Calculated properties

1. K2Ni2TeO6 in C2/m, monoclinic, start: r²SCAN: spin-polarised G₀W₀@r2SCAN energy separation from the CBM up to the lowest empty d state in one-shot GW on r2SCAN 1.35 eV
2. NiAl2O4 in Imma, orthorhombic, start: r²SCAN: spin-polarised G₀W₀@r2SCAN energy separation from the CBM up to the lowest empty d state in one-shot GW on r2SCAN 0.41 eV
3. CrF3 in R-3c, start: r²SCAN: spin-polarised G₀W₀@r2SCAN energy separation from the CBM up to the lowest empty d state in one-shot GW on r2SCAN 0.00 eV